Computed values

We ran r²SCAN on C on Si's site near the interface of SiO2 on the polar faces of 4H-SiC (model 3) (0.8 Å into the 4H-SiC from interface 1, the Si face, (0001), of 4H-SiC against SiO2, at a site bonded to 3 C + 1 O) (remark: one site in one model; one charge is only metastable; its rebonding leaves an atom further out short of a bond; the same calculation in HSE06 missed its lab check) and found that its position of the +2/+1 charge transition level relative to the valence-band maximum of 4H-SiC is -0.33 eV and its position of the +2/0 charge transition level relative to the valence-band maximum of 4H-SiC is -0.31 eV.